First-principles data

alpha-quartz SiO2 [P3221], B on Si's site next to interstitial Na, charge -1, spin 1/2, about C1 symmetry, nucleus: O with 2 Si at 1.60 to 1.72 Å and 1 Na at 2.16 Å, 1.72 Å from the atom with the most spin by r2SCAN on HSE06 geometries (remark: this charge is never the stable one) → quadrupole coupling eQVzz/h of ¹⁷O -5.45 MHz, net spin on the atom (in its Voronoi cell) 0.011 electrons
cubic Y2O3 [#206], substitutional Ni impurity at the Y site, charge 0, spin 1/2, on the Y site with 6 O at a mean 2.28 Å, about Ci symmetry, nucleus: O with 3 Y at 2.20 to 2.25 Å and 1 Ni at 2.33 Å, 2.33 Å from the atom with the most spin, mean of 2 alike by r2SCAN on HSE06 geometries → quadrupole coupling eQVzz/h of ¹⁷O -2.75 MHz, net spin on the atom (in its Voronoi cell) 0.084 electrons